Within ωB97X-D3(BJ), gaseous Mo(NtBu)(NMe2)2⁺ (doublet, cation of: (tert-butylimido)bis(dimethylamido)molybdenum) is found to have a shortest Mo-N distance (center to ligand) of 1.677 Å, a longest Mo-N distance (center to ligand) of 1.909 Å, a smallest N-Mo-N angle of 111 degrees and a largest N-Mo-N angle of 137 degrees.

Within r²SCAN, cubic Al in Fm-3m (under uniaxial tension along [100], all other stress components relaxed) is found to have a Young's modulus (at small strain) of 100 GPa.

The reaction Al* + F* + H2(g) → AlH* + HF(g) at the added Al atom (originally bonded to 5 F) on α-AlF3 (01-12) surface with one additional AlF3 unit on it (surface unit cell of 1.92 nm²) was studied in ωB97M-V//r2SCAN+rVV10 (remark: not checked against measurements), where its reaction energy of the ligand's uptake equals 1.63 eV.

Ag diffusion by exchange with a vacancy in hexagonal tantalum silicide (TaSi2) in P6222 (substitutional on the Si site, paired with V_Si) was studied in PBEsol on r2SCAN geometries (remark: not checked against measurements), where its solute-vacancy binding energy (positive if they attract) equals 0.02 eV.

A Zn atom (bonded to 5 O; 2.82 Å from the defect) at an O vacancy (charge 0; the missing O was bonded to 3 In and 1 Zn; nearest metals Zn at 1.8 Å, In at 2.0 Å, In at 2.5 Å, In at 2.7 Å and Zn at 2.8 Å) in amorphous In-Zn oxide (In:Zn = 1:1) was studied in LAK on r2SCAN geometries (remark: such values missed their lab check; a learned potential made the glass; the sign means little, as η is near 1), where its quadrupole coupling C_Q of ⁶⁷Zn equals -15.3 MHz.

Within r2SCAN+rVV10, perovskite SrTiO3 with 1 substitutional Ca_Ti and 1 V_O in 4 formula units (lowest-energy configuration found, relaxed to zero stress, space group Cm) (remark: not checked against measurements; the perovskite cell is partly reconstructed) is found to have an effective coordination number of Ti of 5, a largest displacement of Ti from its ideal site of 0.32 Å, a mean bond length of Ca of 2.280 Å, a shortest bond of Ca of 2.182 Å, an effective coordination number of Ca of 4.7 and a largest displacement of Ca from its ideal site of 0.26 Å.

A surface Ru atom (bonded to 9 Ru, and to N of the adsorbate; 1.2 Å below the adsorbate-free surface's top heavy atom) beside intact adsorbed aniline on Ru(0001), with a quarter layer of O in hcp hollows (2×2) (coverage 0.99 per nm²) was studied in r2SCAN on r2SCAN+rVV10 geometries, where its Bader charge of Ru (ground state) equals 0.12 e and its Bader charge of Ru (with the core hole, counting its charge) equals -0.17 e.

A free-standing 1.33 nm thick (100) film of Rh in Fm-3m (7 atomic layers, 300 K, current along [001]) was studied in PBEsol on rescaled r2SCAN geometries (remark: not checked against measurements), where its ballistic conductance per width equals 31.6 G₀/nm, its ballistic conductance per cross-sectional area equals 1.85 ×10¹⁵ S/m², its ratio to the bulk's ballistic conductance per area equals 0.772 and its ratio to the bulk's conductivity (at the same constant relaxation time) equals 0.608.

CH3CH2CH2C adsorbed on Si-terminated tetragonal WSi2(112) was studied in optB88-vdW//rev-vdW-DF2 (remark: the same calculation in rev-vdW-DF2 missed its lab check), where its formation energy (against CH4(g) and H2(g)) equals 2.39 eV.

Within HSE06-D3//r2SCAN+rVV10, SiF3 adsorbed on silanol-terminated α-cristobalite SiO2(101), 4.9 single (non-geminal) silanols per nm² (adsorbed as the whole molecule, 0.61 per square nanometre) (remark: the same calculation in r2SCAN+rVV10 missed its lab check; at best metastable, as a reacted form is lower in r2SCAN+rVV10) is found to have an adsorption energy (negative if bound) of -0.50 eV.

Within LAK + Boltzmann transport with a constant mean free path, trigonal titanium oxide (Ti3O) in P312 (after r2SCAN structural relaxation) (remark: not checked against measurements) is found to have a transverse orbital magnetoresistance Δρ/ρ (averaged over three axes, with field times mean free path at 100 T nm) of 1.6 %, a transverse orbital magnetoresistance Δρ/ρ (averaged over three axes, with field times mean free path at 1000 T nm) of 34 %, a longitudinal orbital magnetoresistance Δρ/ρ (averaged over three axes, with field times mean free path at 100 T nm) of 0.79 % and a longitudinal orbital magnetoresistance Δρ/ρ (averaged over three axes, with field times mean free path at 1000 T nm) of 14 %.

Within RPBE on r2SCAN geometries, 1/2[110](001) slip in cubic Cu-Pt compound Cu3Pt in Pm-3m (interlayer distance across the slip plane: 1.84 Å) (remark: not checked against measurements) is found to have a unstable stacking fault energy (relaxed only along the normal) of 731 mJ/m² and a fault energy after the whole slip (relaxed only along the normal) of -16.0 mJ/m².

Within HISS, Fe on Ga's site with added H near the interface of amorphous SiO2 on amorphous InGaZnO4 (model 2) (within non-crystalline InGaZnO4, 4.1 Å from interface no. 1) (remark: one site in one model; not checked against measurements) is found to have a binding energy (positive if bound) relative to a free H atom (charge +1 before and after) of 5.36 eV, a binding energy (positive if bound) relative to a free H atom (Fermi level at mid-gap of amorphous InGaZnO4) of 4.28 eV and a binding energy (positive if bound) relative to a free H atom (Fermi level at the CBM of amorphous InGaZnO4) of 2.50 eV.

the gas-phase electron-impact dissociative ionization e + RhI(CO)3 → RhI(CO)2⁺ + CO + 2e was studied in r2SCAN-D4//ωB97X-D3(BJ) (remark: not checked against measurements), where its thermochemical threshold energy at 0 K equals 10.30 eV.

The etch step *OH + *OH → *O + H2O(g) (H2O forming from OH and a neighbouring OH; once the site has reacted with 2 HBr) on clean α-Al2O3(0001) surface (1.37 nm² supercell) was studied in HSE06-D3(BJ)//r2SCAN+rVV10 (remark: not checked against measurements; the initial surface may have a lower form; the product is barely a minimum), where its reverse barrier (from the adsorbed products) equals 0.04 eV.

Within r2SCAN+rVV10 with spin–orbit coupling, Au on Pd's site in free-standing monolayer PdS2 (pentagonal) (remark: such values missed their lab check) is found to have a transition level above valence band (+1/0) of 0.48 eV, a transition level below conduction band (+1/0) of 0.93 eV, a transition level relative to the vacuum level (+1/0) of -5.26 eV, a transition level above valence band (0/-1) of 1.80 eV, a transition level below conduction band (0/-1) of -0.39 eV and a transition level relative to the vacuum level (0/-1) of -3.94 eV.